[r²SCAN] TiSi2 (space group Cmcm), Cr_{i} migration, cell edges ordered a < c < b: μ(Cr) at the transition state = 2.14 μB, relaxation volume at the saddle point = 22.4 Å^3, minimum Cr-Si distance at the transition state = 2.24 Å, minimum Cr-Ti distance at the transition state = 2.54 Å